{"compound": "an adatom of Hf on free-standing monolayer 1T-SnS2", "method": "rev-vdW-DF2", "remark": "such values missed their lab check", "(1−/2−) level relative to the valence band maximum [eV]": 1.92, "(1−/2−) level's depth below the conduction band minimum [eV]": -0.44, "Fermi-level position of the -1/-2 charge-state transition, with the vacuum level as zero [eV]": -5.02}